Simulation summary

arsenene/SnSb2Te4 heterobilayer by r²SCAN+rVV10 -> interface dipole 0.048 eV
rhombohedral Ni3S2(10-11)/monoclinic B4C(010) junction by r²SCAN+rVV10 -> interface dipole -0.33 eV